Calculations on Cs3RbF4 in Cmmm (+1.5% uniaxial strain along [100], other dimensions held) with PBE yield a strain energy per atom of 0.403 meV per atom and a uniaxial normal stress (compression negative) of 0.502 GPa.
With PET-MAD-S 1.6 (machine-learned potential), we obtain for Rb2NaBiF6 in P4/mmm a Voigt–Reuss–Hill shear modulus of 18.90 GPa, a polycrystalline Young's modulus (Hill) of 48.61 GPa, an elastic stiffness constant C11 of 121.0 GPa, an elastic stiffness constant C12 of 16.17 GPa, an elastic stiffness constant C13 of 12.60 GPa and an elastic stiffness constant C33 of 48.05 GPa.